Simulation summary

Q: What does mBEEF give for a Si dopant on an Al site (Si_Al) (12-fold site) in CoAl₄ (space group I4/mmm) (1 in 36) (remark: doubtful: it includes the strain energy of another functional's geometry)?
A: The substitution energy E_sub is 0.6 eV.